Calculated properties

* O at the fcc Ir Σ5 (210)[001] symmetric tilt GB, one solute per 0.83 nm² of boundary area: r2SCAN (remark: this method missed its lab check) segregation energy at the most stable site, relative to a substitutional site in bulk Ir (negative = favorable segregation) -1.36 eV